{"formula": "shorted parallel-plate capacitor made of (0001)-oriented WZ Al0.67Sc0.33N and (111)-oriented, titanium-terminated TiN electrodes", "case": "8 cation planes thick, ordered alloy with zigzag chains of the rarer cation, rock-salt TiN strained to fit the film, abrupt single-domain model, polarized from bottom to top, with one added H atom in the layer of cation plane 7 from the bottom, one per 55 Å², neutral cell, planes counted from the interface that the polarization points away from", "xc": "r2SCAN+rVV10", "remark": "not checked against measurements; the electrode is strained by up to 5.6%", "average cation charge from Bader analysis in cation layer 1 [e]": 2.14, "average cation charge from Bader analysis in cation layer 2 [e]": 2.23, "average cation charge from Bader analysis in cation layer 3 [e]": 2.23, "average cation charge from Bader analysis in cation layer 4 [e]": 2.23, "average cation charge from Bader analysis in cation layer 5 [e]": 2.22, "average cation charge from Bader analysis in cation layer 6 [e]": 2.23}
{"formula": "MFM capacitor at V = 0 (film: Pca21 Hf0.5Zr0.5O2 (001), both electrodes: TiN (111) with Ti termination)", "case": "8 cation planes thick, ordered alloy, rock-salt TiN strained to fit the film, abrupt single-domain model, polarization counted from cubic fluorite, polarized from bottom to top, with one O vacancy between cation planes 2 and 3 from the bottom, on a site that is threefold in the bulk, one per 79 Å², neutral cell, planes counted from the interface that the polarization points away from", "xc": "r2SCAN+rVV10", "remark": "not checked against measurements; the film became distorted at an interface", "average cation charge from Bader analysis in cation layer 1 [e]": 2.19, "average cation charge from Bader analysis in cation layer 2 [e]": 2.54, "average cation charge from Bader analysis in cation layer 3 [e]": 2.60, "average cation charge from Bader analysis in cation layer 4 [e]": 2.67, "average cation charge from Bader analysis in cation layer 5 [e]": 2.67, "average cation charge from Bader analysis in cation layer 6 [e]": 2.64}